When a Fe dopant on a Co site (Fe_{Co}) (next to 2 Co, 4 Cr and 6 Hf) in orthorhombic Co1 Cr1 Hf1 (space group Amm2, orthorhombic) (1 out of 12) is calculated with r²SCAN-L, the density of states within about 0.4 eV of the Fermi energy is 1.096 states/eV per atom.